Simulation summary

We ran AM05 on TaTiS2Se2 (P3m1) and found that its electronic DOS in a window of about ±0.4 eV centered on the Fermi energy is 0.544 states/eV per atom.

We ran DFT-PBEsol on PbSb2O6-type CaSb2O6 (+1.5% uniaxial strain along [1-100]) and found that its static dielectric constant κ is 9.6.